Computed values

According to GGA-PBEsol, Co2C (Pnnm) has a near-Fermi-level density of states (DOS, window half-width ≈ 0.2 eV) of 0.938 states/eV per atom.

According to SCAN, NiRu7 (P-6m2) (-1.5% (10-10) biaxial strain) has a near-Fermi-level density of states (DOS, window half-width ≈ 0.2 eV) of 1.036 states/eV per atom.